Simulation summary

PBE0-D3(BJ)/SMD//B3LYP-D4 with no outer waters gives the exchange reaction HF + [BF₃(OH)]⁻ ⇌ H₂O + [BF₄]⁻ in aq. solution (remark: not checked against measurements, and ωB97M-V/SMD's mean absolute error on binding constants is 8.1 log units) a log K at 25 °C of 7.7. ωB97M-V//ωB97X-D3(BJ) predicts that the gas-phase dissociative electron attachment e⁻ + Si(allyl)F3 → SiF3⁻ + allyl (remark: not checked against measurements) has a thermochemical threshold Eth(0 K) of 1.13 eV.